Computed values

BEEF-vdW gives a neutral Vac_O center (site 1 of 4) in V₃MnO₈ [C2] (24-atom supercell, elemental reference states) (remark: not the ground state; doubtful: it includes the strain energy of another functional's geometry) a defect formation energy of 4.4 eV. PET-OMat-S (machine-learned potential) gives a neutral Cuᵢ center in IrCuB [Fdd2] (24-atom supercell, elemental reference states) a defect formation energy of 1.3 eV. MACE-MPA-0+D3(BJ) (machine-learned potential) gives a neutral Feᵢ center in Rb₂MgFeH₆ [P3̄m1] (60-atom supercell, elemental reference states) a defect formation energy of 2.7 eV. SevenNet-l3i5 (machine-learned potential) gives a neutral Rh_Pt center in Rh₃Pt [P6₃/mmc] (supercell of 24 atoms, under platinum-rich conditions) a defect formation energy of 0.1 eV. optB88-vdW gives a neutral W-on-Mo antisite (next to 12 Al) in WMo3Cu2Al10 [Cmmm] (32-atom cell, from the pure elements) (remark: doubtful: it includes the strain energy of another functional's geometry) a defect formation energy of 0.5 eV. PBEsol predicts that a neutral V_C center (site 1 of 3) in TiTa₃Nb₂C₃ [P3m1] (36-atom supercell, elemental reference states) has a defect formation energy of 3.1 eV. LDA predicts that a neutral Zr vacancy (next to 2 S and 4 Se) in HfZrSSe3 [P2/m] (24-atom cell, from the pure elements) (remark: doubtful: it includes the strain energy of another functional's geometry) has a defect formation energy of 7.3 eV. HSE06 predicts that a neutral Gaᵢ center in Ga₅P₄Sb [Cm] (30-atom supercell, elemental reference states) (remark: doubtful: it includes the strain energy of another functional's geometry) has a defect formation energy of 3.8 eV. HSE06 gives a neutral Bᵢ center in La₂Zn₄Ga₃Sn [P4̄m2] (30-atom supercell, elemental reference states) (remark: doubtful: it includes the strain energy of another functional's geometry) a defect formation energy of 3.2 eV. PBEsol predicts that a neutral V_Zn center (site 1 of 3) in Au₄Zn₃In [P4/mmm] (32-atom supercell, elemental reference states) has a defect formation energy of 0.5 eV. HSE06 gives a neutral Si_C center in CeCr₂CSi₂ [P4/mmm] (24-atom supercell, elemental reference states) (remark: doubtful: it includes the strain energy of another functional's geometry) a defect formation energy of 1.6 eV. rVV10 predicts that a neutral V_Se center (next to 2 Mo and 1 Sn) in SnMoSe₄ [Cm] (36-atom supercell, elemental reference states) has a defect formation energy of 1.2 eV. PET-OMat-S (machine-learned potential) predicts that a neutral Ag vacancy (next to 7 Ag, 2 Au and 2 Sn) in Au3Ag7Sn [P3m1] (33-atom cell, from the pure elements) has a defect formation energy of 0.4 eV. HSE06 gives a neutral O interstitial in Sc3Ir2Sn [P4/mmm] (24-atom cell, from the pure elements) (remark: doubtful: it includes the strain energy of another functional's geometry) a defect formation energy of -3.1 eV. mBEEF predicts that a neutral Nᵢ center in YScInN₃ [P2/m] (24-atom supercell, elemental reference states) (remark: doubtful: it includes the strain energy of another functional's geometry) has a defect formation energy of 2.5 eV. MACE-MPA-0 (machine-learned potential) predicts that a neutral Ag vacancy (site 2 of 2) in RhPd12Ag3 [P4/mmm] (32-atom cell, from the pure elements) has a defect formation energy of 1.4 eV. HSE06 gives a neutral Pt_Pd center in PtPdSi [P4/nmm] (24-atom supercell, elemental reference states) (remark: doubtful: it includes the strain energy of another functional's geometry) a defect formation energy of 0.2 eV. PBEsol gives a neutral Mnᵢ center in Cs₂Mn₃Se₄ [Ibam] (36-atom supercell, elemental reference states) (remark: not the ground state; doubtful: it relaxed to a cell whose proportions differ from the given one's by over 8%) a defect formation energy of 1.0 eV. r2SCAN gives a neutral V_Sc center (next to 3 Se and 3 Te) in ScSbSe₂Te [P1] (30-atom supercell, elemental reference states) (remark: doubtful: it includes the strain energy of another functional's geometry) a defect formation energy of 4.7 eV. HSE06 gives a neutral Sᵢ center in W₃MoS₂Se₆ [P6̄m2] (36-atom supercell, elemental reference states) (remark: doubtful: it includes the strain energy of another functional's geometry) a defect formation energy of 1.8 eV. PBEsol gives a neutral Scᵢ center in ScZr₄Se₈ [R3̄m] (26-atom supercell, elemental reference states) a defect formation energy of -2.0 eV. r²SCAN+rVV10 predicts that a neutral Hᵢ center in Cs₃SO₄F [P4̄3m] (36-atom supercell, elemental reference states) (remark: doubtful: it includes the strain energy of another functional's geometry) has a defect formation energy of 2.4 eV. r2SCAN gives a neutral Ptᵢ center in SrMg₂PtGe [I4mm] (25-atom supercell, elemental reference states) a defect formation energy of 0.1 eV. HSE06 predicts that a neutral V_Mn center (8-fold site) in Mn₄FeGe₃ [P3̄1m] (32-atom supercell, elemental reference states) (remark: doubtful: it includes the strain energy of another functional's geometry) has a defect formation energy of 0.5 eV. PBEsol gives a neutral V_F center (site 3 of 4) in KSb₄F₁₃ [I4̄] (36-atom supercell, elemental reference states) a defect formation energy of 4.6 eV. r²SCAN+SOC gives a neutral V_Se center in Sc₁₀As₃Se₃ [P6̄2m] (32-atom supercell, elemental reference states) (remark: doubtful: it includes the strain energy of another functional's geometry) a defect formation energy of 4.5 eV. PBEsol gives a neutral Sb_As center (site 5 of 5) in InAl₅As₅Sb [Cm] (36-atom supercell, elemental reference states) a defect formation energy of 0.7 eV. HSE06+D3(BJ) gives a neutral V_I center (site 1 of 4) in I [C2] (24-atom supercell, elemental reference states) (remark: doubtful: it includes the strain energy of another functional's geometry) a defect formation energy of 1.6 eV. LAK predicts that a neutral Hf_Sn center (site 1 of 2) in HfZrSn₂S₈ [I4̄m2] (24-atom supercell, elemental reference states) (remark: doubtful: it includes the strain energy of another functional's geometry) has a defect formation energy of -3.0 eV. LDA gives a neutral Ge_Sn center (next to 4 Ge) in Sn₂Si₅C₂Ge₅ [P1] (28-atom supercell, elemental reference states) (remark: doubtful: it includes the strain energy of another functional's geometry) a defect formation energy of -0.4 eV. r²SCAN+rVV10 predicts that a neutral V_Se center in Co₃Se₄O₁₀Cl₂ [C2/m] (38-atom supercell, elemental reference states) (remark: doubtful: it includes the strain energy of another functional's geometry) has a defect formation energy of 3.8 eV. PBEsol predicts that a neutral N interstitial in TaVN [P3m1] (27-atom cell, from the pure elements) has a defect formation energy of -1.0 eV.